| Crystal | Space group | Functional | Calculated band gap [eV] |
|---|---|---|---|
| PdIrSi2 | Pmc2_1 | TM | 0.0 |